DFT results

| compound | symmetry | case | experimental value | method | result |
|---|---|---|---|---|---|
| 3R-tungsten disulfide | - | at 1.5 GPa | WS2 (3R, R3m) at ambient pressure: optical gap 2.07 eV | r²SCAN+D3(BJ) | calculated bandgap energy 1.04 eV |
| TiTaNb4N6 | P-6m2 | - | - | GGA-PBEsol | atomic volume 10.3 A^3/atom |
| BaRh₃B₂ | No. 191 | (0001) plane strained biaxially by +2%, remaining dimensions unchanged | - | SevenNet-0 (machine-learned potential) | lowest q = 0 optical phonon frequency ν_opt (minus sign if imaginary) 44.92 cm^-1 |
| YCuIn₅ | No. 123 | - | - | HSEsol | lowest q = 0 optical phonon frequency ν_opt (minus sign if imaginary) 66.16 cm^-1 |